First-principles data

HSE06@PBE gives a film with its surfaces parallel to the (110) planes of YPS (Y2Si2O7) (ca. 11 Å thick, outermost oxygen exchanged for sulfur) an E_vac − E_CBM of 2.07 eV. r2SCAN gives RbAgIn2Br8 (P-1, #2) (remark: doubtful: the cell and its end members may not have kept one structure) an enthalpy of mixing ΔH_mix from the P21/c end members RbInBr4 and AgInBr4 of 6.314 meV per atom. rev-vdW-DF2 gives a neutral silicon-on-cobalt antisite defect (site 2 of 2) in Co3NiSi8 (I4/mmm, #139) (24-atom supercell, elemental reference states) (remark: doubtful: it includes the strain energy of another functional's geometry) a defect formation energy of 3.10 eV. PBE+D3(BJ) predicts that a free-standing 2D crystal of Bi2Te2S (R-3m, #166) (2-layer-thick film) has an ionization potential (IP) of 5.08 eV. r²SCAN0+D4 predicts that In2GaAl2P5 (R3m, #160) has a calculated energy gap of 2.71 eV. MACE-MPA-0 (machine-learned potential) gives CdZnGa4O8 (C2/m, #12) a heat of formation of -1.76 eV/atom. PBEsol predicts that LiBiO3 (R-3c) has an average volume per atom of 12.0 Å³ per atom. vdW-DF-cx predicts that a neutral Sn interstitial in HfSn2S5Se (P3m1) (36-atom cell, from the pure elements) (remark: doubtful: it includes the strain energy of another functional's geometry) has a defect formation energy of 0.23 eV. LDA predicts that MgPb2Br6 (P-31m, #162) has a conduction-band effective mass of 0.33 m₀. r2SCAN gives InBNP (P3m1) (remark: doubtful: the gap is so narrow that the bands may be crossed or inverted) a calculated direct gap Eg,dir of 0.062 eV. PBE predicts that a Sr2PdZnSi6(010) slab (Cm, #8) (4.4-Å-thick slab) has an average nearest-neighbor distance of 2.605 Å, a film thickness t from the outermost nuclear positions of 2.569 Å and a separation of the closest pair of atoms of 2.431 Å. PET-OMat-S (machine-learned potential) predicts that In4N3Cl3 (Cm, #8) has a Hill shear modulus of 11.50 GPa, a Hill Young's modulus EH of 30.80 GPa, a Hill-averaged Poisson ratio of 0.339, a longitudinal sound velocity vl (polycrystalline) of 3.208 km s⁻¹, a transverse acoustic velocity vT in polycrystalline form of 1.585 km s⁻¹ and an elastic Debye temperature θD of 188.9 K.